Q: What does DFT (r2SCAN) give for NiLaSb2 (#139)?
A: The ε′(633 nm) is 0.32 and the Im(ε) at 633 nm is 12.

Q: What does DFT (r2SCAN) give for CrMo4W4 (#69)?
A: The ε′(633 nm) is 3.4 and the Im(ε) at 633 nm is 28.

Q: What does DFT (r2SCAN) give for Ni9Cr2Sb (#123)?
A: The ε′(633 nm) is -8.8 and the Im(ε) at 633 nm is 27.

Task: estimate the r2SCAN+rVV10 result for ordered La3SiTe1.5Se0.5 (#12).
Answer: ε′(633 nm) 5.4 and Im(ε) at 633 nm 6.4

Q: What does DFT (r2SCAN) give for Mg2Pd6H (Fm-3m)?
A: The ε′(633 nm) is -0.72 and the Im(ε) at 633 nm is 15.

Task: estimate the DFT (r2SCAN) result for CrCo2Ge (#123).
Answer: ε′(633 nm) 16 and Im(ε) at 633 nm 18

Task: estimate the r2SCAN+rVV10 result for Pd2La2Se (#166).
Answer: ε′(633 nm) 3.3 and Im(ε) at 633 nm 11

Q: What does DFT (r2SCAN) give for Ag7Ga (Fm-3m)?
A: The ε′(633 nm) is -21 and the Im(ε) at 633 nm is 8.6.